Task: estimate the r2SCAN-D4//ωB97X-D3(BJ) result for the gas-phase dissociative ionization e⁻ + Nb(NMe2)4 → Nb(NMe2)3⁺ + NMe2 + 2 e⁻ (remark: not checked against measurements).
Answer: thermochemical threshold energy at 0 K 8.29 eV

Q: What does rev-vdW-DF2//r2SCAN+rVV10 give for the reaction O-H* + MoCp2H2 → O-MoH(C5H5)2* + H2 (MoCp2H2 = bis(cyclopentadienyl)dihydridomolybdenum) on Cu2O(100) surface bearing 5.6 bridging OH groups per nm², representing the native oxide of copper (1.43 nm² cell) (remark: not checked against measurements)?
A: The reaction energy (from the separated reactants to the separated products) is -0.15 eV.